Calculated properties

Calculations on substitutional As on Si sites at the MoSi₂(110)/TaN(0001) interface (tetragonal MoSi₂, Ta-terminated WC-type TaN) (one solute atom per 0.71 nm², matched at 4:9 surface cells, rotated by 0.1°, TaN strained by 2.8% and 2.5%) with RPBE (remark: not checked against measurements; an idealized interface, with no sites tried inside the TaN) yield a minimum segregation energy over all sites, relative to a substitutional site in bulk MoSi₂ (negative if bound) of -0.21 eV. With GGA-PBEsol, we obtain for Si-site As at the symmetric tilt grain boundary with (103) boundary plane and [010] tilt axis in C11b MoSi₂ (one solute atom per 0.99 nm²) (remark: not checked against measurements) a minimum segregation energy over all sites, relative to a substitutional site in bulk MoSi₂ (negative if bound) of -0.09 eV. With r²SCAN, we obtain for Si substituting for Mo at the coincidence interface of tetragonal MoSi2(110) with TiN(001) (one antisite atom per 1.06 nm², matched at 6:12 surface cells, rotated by 1.7°, TiN strained by 2.7% and -3.8%) (remark: not checked against measurements; an idealized interface, with no sites tried inside the TiN) a minimum segregation energy over all sites, relative to a substitutional site in bulk MoSi₂ (negative if bound) of -3.78 eV.